With DFT (r2SCAN), we obtain for orthorhombic Hf2 Nb4 Sc1 Zr1 (Cmm2) (superlattice with 1/1 periodicity) a mean separation ⟨d⟩ between scandium and its 14 closest neighbors of 3.271 Å.